DFT results

r2SCAN+U+rVV10 run on copper gold chloride Cu2AuCl6 (#15) finished: resistivity × MFP, worst axis = 126 ×10⁻¹⁶ Ω m², spin polarization P of the electric current = -100 %
r2SCAN run on URu2Si2 (I4/mmm) finished: resistivity × MFP, worst axis = 20.7 ×10⁻¹⁶ Ω m², spin polarization P of the electric current = -40 %
r2SCAN run on LaNi5In7 (Imm2) finished: resistivity × MFP, worst axis = 31.0 ×10⁻¹⁶ Ω m²
r2SCAN run on Mn-Ag-Zn compound MnAgZn3 (#63) finished: resistivity × MFP, worst axis = 33.6 ×10⁻¹⁶ Ω m²
r2SCAN run on Ta-Cu-Zn compound TaCu2Zn3 (#123) finished: resistivity × MFP, worst axis = 15.1 ×10⁻¹⁶ Ω m²
r2SCAN run on Hf-Co-Al compound Hf4Co2Al5 (#10) finished: resistivity × MFP, worst axis = 47.3 ×10⁻¹⁶ Ω m²
r2SCAN run on tin niobium selenide SnNbSe2 (#187) finished: resistivity × MFP, worst axis = 71.2 ×10⁻¹⁶ Ω m²
r2SCAN run on Zr-Pd-Pt compound Zr2PdPt9 (#123) finished: resistivity × MFP, worst axis = 21.4 ×10⁻¹⁶ Ω m²
r2SCAN run on potassium barium actinium oxide K3BaAc2O6 (#12) finished: resistivity × MFP, worst axis = 246 ×10⁻¹⁶ Ω m², spin polarization P of the electric current = -100 %
r2SCAN run on Ti2AuGa2 (P4/mbm) finished: resistivity × MFP, worst axis = 49.6 ×10⁻¹⁶ Ω m²
r2SCAN run on Ca-Mg-Pt compound CaMg2Pt2 (#139) finished: resistivity × MFP, worst axis = 21.0 ×10⁻¹⁶ Ω m²
r2SCAN run on Ca-Ag-Au compound Ca4Ag2Au5 (#10) finished: resistivity × MFP, worst axis = 21.8 ×10⁻¹⁶ Ω m²